Al5Ni2Zr in I4/mmm, tetragonal / GGA-PBEsol / mean atomic volume: 14.4 A^3/atom
Si5GeC4 in Imm2 / DFT-LDA / mean atomic volume: 11.7 A^3/atom
Zr2Ti3C5 in Immm / r²SCAN / mean atomic volume: 11.4 A^3/atom
Ge2S4SiSnTe4 in P2, monoclinic / GGA-PBEsol / mean atomic volume: 29.4 A^3/atom
InRuSiZr6 in P-6, hexagonal / r2SCAN-L / mean atomic volume: 20.9 A^3/atom
Bi2Cs2K2LiRb in R3m, rhombohedral / r²SCAN / mean atomic volume: 43.4 A^3/atom
BaCaNSbZn in P21/m, monoclinic / WC / mean atomic volume: 24.5 A^3/atom
ordered Hf0.5Zr0.5Se2 in P2/m, monoclinic / r2SCAN+D3(BJ) / mean atomic volume: 26.0 A^3/atom